Crystal	Space group	Method	Energy separation ΔE to the next valence band [eV]
K2NaP	P63/mmc, No. 194	r²SCAN+rVV10	0.00
K3Al2As3	P21/m, No. 11	r²SCAN+rVV10	0.22
Li5CuS3	C2/c, No. 15	r²SCAN	0.02
ZrO(SO4)	Pnma	r²SCAN	0.00
Zn2Ge3O8	C2/m, No. 12	r²SCAN	0.53
Hg3HfSe2Cl6	P-3m1	r²SCAN+rVV10	0.00
SiCl2	Pnma	r²SCAN+rVV10	0.00
urea (CH4ON2)	P-421m, No. 113	r²SCAN+rVV10	0.52
SrNbO2N	P42/mcm, No. 132	r²SCAN	0.00
BaZr(BO3)2	R-3, No. 148	r²SCAN	0.03
Na2OsCdH6	P-3m1, No. 164	r²SCAN	0.00
Rb2PdF6	P63mc, No. 186	r²SCAN	0.00
LiTaN2	C2/c, No. 15	r²SCAN	0.01
RbAu3Se2	P-3m1, No. 164	r²SCAN+rVV10	0.00
In5Se5Br	Pmn21	r²SCAN+rVV10	0.33
In5As3Se3	Pmm2	r²SCAN+rVV10	0.25